{"compound": "bare Pd(111)", "system": "surface Pd atom (bonded to H and 9 Pd; level with the adsorbate-free surface's top heavy atom; one of 3 alike) beside reacted HBr (split into Br (on Pd) and H (on Pd)), coverage 0.95 per nm²", "method": "r2SCAN ΔSCF on r2SCAN+rVV10 geometries", "remark": "other products may be lower", "Pd 3d5/2 binding energy (referenced to the Fermi level, calibrated to one measured line) [eV]": 335.07, "Pd 3d5/2 core-level shift with respect to the substrate line [eV]": -0.02, "Pd 3d5/2 core-level shift excluding final-state screening, relative to the same line of the substrate [eV]": -0.28, "final-state contribution to the Pd 3d5/2 core-level shift relative to the substrate peak [eV]": 0.26}